DFT results

Q: What does PBEsol give for Be2PbS3 (No. 164)?
A: The formation energy is -0.48 eV per atom.

Task: estimate the PBEsol result for Sr2MnTaO6 (No. 225) (remark: doubtful).
Answer: formation energy -2.81 eV per atom

Task: estimate the LDA result for BaPb2Te2Se (Immm) (remark: doubtful: it includes the strain energy of another functional's geometry).
Answer: formation energy -0.85 eV per atom

Q: What does r²SCAN give for KAg2AsCl6 (No. 148)?
A: The formation energy is -0.99 eV per atom.

Task: estimate the TM result for Hf2NbSe3Te3 (No. 156) (remark: doubtful: it includes the strain energy of another functional's geometry).
Answer: formation energy -0.95 eV per atom

Task: estimate the r²SCAN result for WCo (No. 51).
Answer: formation energy 0.21 eV per atom

Task: estimate the MS1 result for Sr2PtI (No. 11) (remark: doubtful: it includes the strain energy of another functional's geometry).
Answer: formation energy -1.10 eV per atom

Q: What does rSCAN give for cubic ZnSe (initially R3m) (remark: doubtful: it includes the strain energy of another functional's geometry)?
A: The formation energy is -0.85 eV per atom.
When ZnSe (F-43m) is measured, the formation enthalpy is -163 kJ/mol (298 K).